| formula | space group | system | theory | remark | result |
|---|---|---|---|---|---|
| Hg3ZnS2Te2 | P3m1 | - | r2SCAN | without LO-TO splitting | top zone-centre optical mode 301 cm-1 |
| Hg6Pb2SSe4Te3 | Fmm2 | - | HSE06 | - | calculated band gap 0.8 eV |
| MoWC2 | P-6m2 | on the lattice of NbMoC2 | v2-sregTM | - | DOS near E_F (about ±0.2 eV) 0.198 states/eV per atom; average v_F 4.741 10⁵ m/s |
| BaIn2SnO6 | R-3 | on the lattice of SrIn2SnO6 | r2SCAN | - | G_VRH 50.62 GPa; Hill-averaged Young's modulus 134.2 GPa; elastic constant C11 255.0 GPa; elastic constant C12 110.2 GPa; elastic constant C13 76.93 GPa |